DFT results

compound & space group & case & theory & remark & result \\
\hline
PtNi₂IrGe₂Si₂ & Pm & - & DFT (PBEsol) & - & mean Ir-site bond distance (CN = 10) 2.636 angstrom \\
Pb₂BiNbO₆ & P4/mmm & - & DFT (PBE) & - & ΔE_f -1.44 eV per atom \\
In₃As₂Sb & P3m1 & +3.6% shear strain between [1-100] and [0001] & PET-OMat-S (machine-learned potential) & - & total energy per atom referenced to zero strain 2.408 meV/atom; stress in shear 0.671 GPa \\
B2 TiRu & Pm3̄m & - & DFT (PBEsol) & - & DOS within ~0.2 eV of E_F 0.265 states/eV per atom; polycrystalline shear modulus in the Voigt-Reuss-Hill approximation 119.5 GPa; Hill-averaged Young's modulus 307.1 GPa; stiffness matrix element C11 456.0 GPa; stiffness matrix element C12 129.0 GPa; stiffness matrix element C44 96.67 GPa \\
CuIn₂Al₃O₈ & Cm & +1.6% biaxial strain in the (001) plane, other dimensions held & DFT (PBE) & - & maximum local spin moment 0.100 μ_B; total energy per atom referenced to zero strain 6.335 meV/atom; average of the two in-plane principal stresses (tension taken as positive) 5.395 GPa \\
CePbSc₂O₆ & R32 & - & DFT (PBE) & - & crystallographic density D_x 6.533 g/cc; mean NN distance 2.144 angstrom; a 5.779 angstrom; lattice parameter c 14.06 angstrom; mean Sc-site bond distance (CN = 6) 2.123 angstrom \\
PbSi₅ & P3m1 & - & SevenNet-0 (machine-learned potential) & doubtful: it relaxed to a cell whose proportions differ from the given one's by over 8%; without LO-TO splitting & highest optical phonon frequency at Γ 434 1/cm \\
PdPt₃Te₄ & Cm & - & DFT-LDA & - & computed band gap 0.00 eV \\
ordered In₀.₈Al₀.₂P₀.₆Sb₀.₄ & Cm & - & PET-OMat-S+D3(BJ) (machine-learned potential) & - & lowest q = 0 optical phonon frequency ν_opt (minus sign if imaginary) 31.65 1/cm \\
Sb4AlP2As3 & I-4m2 & - & r2SCAN meta-GGA & - & DOS within ~0.2 eV of E_F 0.369 states/eV per atom \\
BiI₂ & I4/mmm & - & r²SCAN+D3(BJ) & - & DOS within ~0.2 eV of E_F 0.551 states/eV per atom; Fermi velocity averaged over the Fermi surface 5.295 10⁵ m/s \\
VSiC2 & P3m1 & on the lattice of WSiC2 & r2SCAN meta-GGA & - & DOS within ~0.2 eV of E_F 0.279 states/eV per atom \\
Al₄HfZrC₅ & R3m & -3% biaxial strain in the (0001) plane & DFT (PBEsol) & - & atomic volume 11.3 Å³ per atom \\
Hf3Nb2Mo3N8 & Pm & - & DFT (PBEsol) & - & minimum first-shell distance around Hf 2.218 angstrom; longest Hf–X distance (X = first-shell neighbor) 2.287 angstrom \\
SnGe9 & Cm & - & PET-OMAD-S (machine-learned potential) & - & polycrystalline shear modulus in the Voigt-Reuss-Hill approximation 34.44 GPa; Hill-averaged Young's modulus 86.59 GPa; Hill-averaged Poisson ratio 0.257; calculated Vickers hardness (empirical relation) 5.200 GPa; aggregate compressional wave velocity V_P 4.431 km/s; transverse sound velocity v_t of the polycrystalline aggregate 2.533 km/s \\
SrMgPt6O8 & Pm-3 & - & MACE-MPA-0 (machine-learned potential) & - & polycrystalline shear modulus in the Voigt-Reuss-Hill approximation 56.40 GPa; Hill-averaged Young's modulus 153.0 GPa; stiffness matrix element C11 257.2 GPa; stiffness matrix element C12 137.1 GPa; stiffness matrix element C44 54.08 GPa \\